ordered Hf0.8Ti0.2N (I4/mmm, tetragonal) by RPBE => DOS within ~0.2 eV of EF 0.348 states/eV per atom
ordered Hf0.5Ti0.5Si (P21/m, monoclinic), (010) slab, t_film = 5.5 Å by PBE => DOS within ~0.2 eV of EF 0.502 states/eV per atom
Bh PtCo, (11-20) slab, t_film = 9.4 Å by PBEsol => DOS within ~0.2 eV of EF 1.280 states/eV per atom, spin polarisation in the vicinity of the Fermi level -70.32 %, largest local magnetic moment (spin contribution) 2.011 Bohr magnetons
AlFe2V (Fm-3m, cubic), (110) slab, t_film = 6.0 Å by PBEsol (remark: doubtful) => DOS within ~0.2 eV of EF 1.173 states/eV per atom
PbGe3 (P3m1, trigonal), (11-20) slab, t_film = 10.5 Å by PBEsol => DOS within ~0.2 eV of EF 0.321 states/eV per atom
NiHfSi2 (Pmn21, orthorhombic), (100) slab, t_film = 3.8 Å by vdW-DF => DOS within ~0.2 eV of EF 0.399 states/eV per atom
TiHf2CN2 (P3m1, trigonal), (11-20) slab, t_film = 6.3 Å by PBEsol (remark: doubtful) => DOS within ~0.2 eV of EF 0.516 states/eV per atom
AuSbTe2 (R3m), (11-20) surface, 8.3 Å film by PBE => DOS within ~0.2 eV of EF 0.582 states/eV per atom
Ti2NCl (P-6m2), (11-20) surface, 6.0 Å film by PBE => DOS within ~0.2 eV of EF 0.925 states/eV per atom
AlPt, slab cut parallel to the (001) plane, approximately 10 Å thick by WC => DOS within ~0.2 eV of EF 0.297 states/eV per atom
MnTaGe4 (C2/m, monoclinic) by PBE => DOS within ~0.2 eV of EF 0.378 states/eV per atom, spin polarisation in the vicinity of the Fermi level 5.92 %, largest local magnetic moment (spin contribution) 1.242 Bohr magnetons
NiLiSSe (P3m1, trigonal), (11-20) slab, t_film = 5.2 Å by PBEsol => DOS within ~0.2 eV of EF 0.703 states/eV per atom
In2Ni (I4/mcm, tetragonal), (101) slab, t_film = 10.5 Å by PBE (remark: doubtful) => DOS within ~0.2 eV of EF 0.559 states/eV per atom
NiPtMo (Imm2, orthorhombic), (100) slab, t_film = 6.7 Å by PBEsol => DOS within ~0.2 eV of EF 1.111 states/eV per atom
potassium hexachloromolybdate(IV) (Fm-3m, cubic), (111) slab, t_film = 22.5 Å by PBEsol => DOS within ~0.2 eV of EF 0.579 states/eV per atom, spin polarisation in the vicinity of the Fermi level 100 %, largest local magnetic moment (spin contribution) 1.269 Bohr magnetons
ordered Ta0.5Nb0.5B (Amm2, orthorhombic), (010) slab, t_film = 8.2 Å by PBEsol => DOS within ~0.2 eV of EF 0.591 states/eV per atom
NaTl-type LiZn (Fd-3m), (111) surface, 3.5 Å film by PBEsol (remark: doubtful) => DOS within ~0.2 eV of EF 0.575 states/eV per atom
cobalt disilicide, slab cut parallel to the (110) plane, about 9 Å thick, with molybdenum in place of the outermost silicon by r²SCAN => DOS within ~0.2 eV of EF 0.693 states/eV per atom, spin polarisation in the vicinity of the Fermi level -27.50 %, largest local magnetic moment (spin contribution) 0.470 Bohr magnetons
WP (I41md), (110) surface, 6.8 Å film by WC => DOS within ~0.2 eV of EF 0.740 states/eV per atom
Co2PdNi2 (I4mm), (110) surface, 3.5 Å film by vdW-DF-cx => DOS within ~0.2 eV of EF 1.245 states/eV per atom, spin polarisation in the vicinity of the Fermi level -76.83 %, largest local magnetic moment (spin contribution) 1.880 Bohr magnetons
Ga2Ta3 (P4/mbm, tetragonal), (100) slab, t_film = 10.3 Å by PBEsol => DOS within ~0.2 eV of EF 0.665 states/eV per atom
β-nickel monoaluminide, (110) slab, t_film = 10.2 Å by PBEsol => DOS within ~0.2 eV of EF 0.510 states/eV per atom
CoNiAl2 (P4/mmm), (110) surface, 6.0 Å film by PBEsol => DOS within ~0.2 eV of EF 0.668 states/eV per atom
SnTiS2Se2 (C2/m, monoclinic), two-dimensional crystal, layer count 2 by LDA => DOS within ~0.2 eV of EF 0.247 states/eV per atom
MoW5 (Cmmm), (010) surface, 20.2 Å film by PBE => DOS within ~0.2 eV of EF 0.577 states/eV per atom
Co2CeSi2 (I4/mmm, tetragonal) by PBE (remark: doubtful) => DOS within ~0.2 eV of EF 1.181 states/eV per atom
NiTiGe2 (Pmn21, orthorhombic) by PBEsol => DOS within ~0.2 eV of EF 0.422 states/eV per atom
perovskite calcium ruthenium trioxide, (100) slab, t_film = 5.5 Å by PBE => DOS within ~0.2 eV of EF 0.669 states/eV per atom
InAu3 (I4/mmm, tetragonal), (100) slab, t_film = 6.2 Å by PBEsol (remark: doubtful) => DOS within ~0.2 eV of EF 0.343 states/eV per atom
ordered Sn0.4Ge0.6 (C2/m, monoclinic) by PBE (remark: doubtful) => DOS within ~0.2 eV of EF 0.066 states/eV per atom
ScTaB2 (Pmn21), (100) surface, 7.8 Å film by PBEsol => DOS within ~0.2 eV of EF 0.437 states/eV per atom
silicon carbide (P63/mmc, hexagonal) by PBE => DOS within ~0.2 eV of EF 0.117 states/eV per atom